Calculated properties

HSE06 on r²SCAN geometries run on amorphous In-Ga-Zn oxide (In:Ga:Zn = 1:1:4), O atom (neighbours Zn at 1.92 Å (which has 4 O), Zn at 2.04 Å (4 O), Ga at 2.08 Å (4 O), In at 2.12 Å (5 O); 2.49 Å from the defect) at an O vacancy (charge 0; the missing O was bonded to 2 Ga and 2 Zn; nearest metals Ga at 1.5 Å, Ga at 1.6 Å, Zn at 2.5 Å, Zn at 2.8 Å and Zn at 3.3 Å) (remark: such values missed their lab check; a learned potential made the glass; includes a lasting rearrangement of the glass) finished: ¹⁷O QCC (C_Q) = 1.72 MHz, asymmetry parameter of the nuclear quadrupole interaction = 0.45
PBE0-D3(BJ)/SMD//B3LYP-D4 run on the aqueous cleavage of the Si-N bond of Si(NH2)3-NH2 (a cluster model of silicon nitride) by acid hydrolysis with H3O⁺, 6 further explicit waters, etchant at 1 mol/L, associative path (remark: this method missed its lab check; in ωB97M-V/SMD it lies below a neighboring minimum, so is no barrier from that side) finished: ΔG of TS2 vs. separated reactants (H transfer, 25 °C) = -26.8 kJ/mol, ΔG(separated reactants → TS3) at 25 °C with 2 H transfers in TS3 = -29.2 kJ/mol
r²SCAN+rVV10 run on clean hexagonal La₂O₃(0001), O atom (bonded to C; O-C 1.15 Å) of intact adsorbed Mo(CO)6, coverage = 0.83/nm2 (remark: a bond of the surface opens) finished: height h above the top non-H atom of the adsorbate-free slab = 5.6 Å
HSE06 run on interstitial O near the interface of amorphous Al2O3 on amorphous In3GaZn2O8, 5.6 Å into the amorphous Al2O3 from interface 1, bonded to 1 Al + 1 O at charge 0, bonded to 3 Al at charge -2 (remark: one site in one model) finished: integrated spin density in charge state 0 = 0.00 Bohr magnetons, minimum bond length at the O atom (O–O bond), charge state 0 = 1.452 Å, intrinsic atomic orbital (IAO) partial charge of O in charge state 0 = -0.46 e
ωB97X-D3(BJ) run on gas-phase oxidative addition of H₂O to Mo(CH₂CHCHCH₂)₂ to form MoH(CH₂CHCHCH₂)₂(OH) finished: O–H distance in the product (broken bond) = 2.84 Å, Mayer bond order of the broken O-H bond in the product = 0.00, distance between the newly bonded Mo and O atoms in the product = 1.96 Å, Mayer bond order of the new Mo-O bond in the product = 1.02, distance between the newly bonded Mo and H atoms in the product = 1.67 Å, Mayer bond order of the new Mo-H bond in the product = 0.87
r²SCAN run on cubic boron arsenide in F4̄3m, As-site O in the core of the 90° As-core Shockley partial, Burgers vector 1/6⟨112⟩, line along ⟨110⟩, glide plane (111), core structure: glide set, with the double-period reconstruction, one defect per 13.5 Å of line (remark: not checked against measurements) finished: +1/0 charge-state transition energy in the bulk crystal, away from the dislocation, referenced to the bulk valence band edge = 0.07 eV, 0/-1 charge-state transition energy in the bulk crystal, away from the dislocation, referenced to the bulk valence band edge = 0.67 eV
RPBE on r²SCAN geometries run on ZrC in Fm-3m, Mg on Zr's site (remark: not checked against measurements) finished: dissolution energy of Mg with elemental bulk Mg and Zr as reference states = 4.40 eV
HSE06 ΔSCF on r²SCAN+rVV10 geometries run on clean wurtzite ZnO(101̄0), Zn atom (in C2H5Zn; bonded to C, and to O of the surface) of the adsorbed product of the step ZnEt2 → ZnEt* + Et*, coverage = 0.75/nm2 (remark: its lab check passed, but had no case like this; its calibration, in a metal, may not carry over; the product may have lower forms) finished: Zn 2p3/2 binding energy (referenced to the vacuum level of the adsorbate-free surface, calibrated to one measured line) = 1027.66 eV
PBEsol (partly with r²SCAN force constants) + T-matrix run on 4H-silicon carbide, Mo_{Si} defect, 4H phase, silicon k position, net charge +2 on the defect (remark: not checked against measurements; the defect's scattering is probably a little low; a charged defect's resonance can depend on the cell's size; from a small supercell, whose images affect the defect strongly) finished: ν_res, lowest resonant scattering frequency of phonons, sharp or broad, from phase shifts = 4.5 THz
DD-r²SCAN run on monoclinic HfO2 in P21/c, La on Hf's site next to interstitial Cu, net spin 0 μB at charge +2 and 1 μB at charge +1, in a metastable form at charge +1 (remark: the host also self-traps holes; such values missed their lab check) finished: classical (Franck-Condon) emission energy for radiative hole capture at charge +1 = 0.23 eV, E_opt (vertical), hole photoionization to the valence band from charge +2 = 2.44 eV
CCSD(T)//ωB97X-D3(BJ) run on gas-phase ion-pair formation e⁻ + Ge(allyl)Me3 → GeMe3⁺ + allyl⁻ + e⁻ (remark: not checked against measurements) finished: thermodynamic threshold energy at 0 K = 8.73 eV
r²SCAN+rVV10 run on (0001) surface of α-Al₂O₃, hydroxylated with 15.3 bridging OH per nm², reaction O-H* + (O)2Ta(NMe2)3* → (O)3Ta(NMe2)2* + HNMe2 (later ligand exchange; following O-H* + Ta(NMe2)5 → O-Ta(NMe2)4* + HNMe2 and then O-H* + O-Ta(NMe2)4* → (O)2Ta(NMe2)3* + HNMe2; the grafted Ta is bonded to two O and one OH of the surface), computational cell spanning 1.37 nm^2 finished: calculated HOMO–LUMO gap of the thin slab before reaction (including surface states) = 3.24 eV, calculated HOMO–LUMO gap of the thin slab at the TS (including surface states) = 3.38 eV, calculated thin-slab band gap including surface states after the reaction and removal of any gaseous product = 2.98 eV